GW (G₀W₀@r2SCAN) run on Al1 Cu1 S1 Te1 (010) [Cc], 4.0-Å-thick slab finished: calculated lowest direct band-gap energy E_dir = 4.117 eV
MS-B86bl run on Cs3 O4 Re1 [I-42m] finished: calculated lowest direct band-gap energy E_dir = 2.163 eV
DFT (PBEsol) run on potassium cuprate(III) (KCuO2) [Cmcm], (100) surface plane, 11.2-Å-thick slab finished: calculated lowest direct band-gap energy E_dir = 0.608 eV
DFT (PBEsol) run on B2 Mg1 S4 [I4/m] finished: calculated lowest direct band-gap energy E_dir = 2.172 eV
hybrid DFT (HSE06) run on B1 Cu1 S1 Se1 (010) [Cc], 7.2-Å-thick slab finished: calculated lowest direct band-gap energy E_dir = 2.320 eV
r2SCAN+rVV10 run on chromium dinitride (CrN2) [P-6m2] finished: calculated lowest direct band-gap energy E_dir = 0.919 eV
DFT (r2SCAN) run on Al1 Ga3 P2 Sb2 (11-20) [R3m], 8.2-Å-thick slab finished: calculated lowest direct band-gap energy E_dir = 1.470 eV
hybrid DFT (HSE06) run on Cd3 S2 Te1 (010) [Fdd2], 19.2-Å-thick slab finished: calculated lowest direct band-gap energy E_dir = 1.965 eV